compound, symmetry, case, functional, remark, result
V2Pt3S4Se6, P3m1, -0.75% biaxial strain in the (0001) plane, r²SCAN+D3(BJ), -, mean density of states in a window of roughly ±0.4 eV centred on E_F 0.422 states/eV per atom; electron spin polarization in an energy window around E_F 66.77 %; maximum local spin moment 1.460 μB; energy relative to the unstrained structure 0.798 meV atom⁻¹; avg. in-plane stress (+ = tension) -0.964 GPa
B8Co3Ni5, "Cm, #8", -, WC, "doubtful: the average over energy may be far from the value at the Fermi level itself, and can even change the other way", mean density of states in a window of roughly ±0.4 eV centred on E_F 0.492 states/eV per atom